{"formula": "CrB-type tantalum monoboride", "case": "r²SCAN meta-GGA geometry, axes labelled b, a, c from longest to shortest", "xc": "LAK", "ρ₀λ product along a (constant mean free path approximation) [×10⁻¹⁶ Ω m²]": 19.5, "product of bulk resistivity and electron mean free path for current along b, with constant mean free path [×10⁻¹⁶ Ω m²]": 13.2, "product of bulk resistivity and electron mean free path for current along c, with constant mean free path [×10⁻¹⁶ Ω m²]": 13.1, "ρ×λ figure of merit (constant mean free path, from the isotropic average of the conductivity tensor) [×10⁻¹⁶ Ω m²]": 14.7}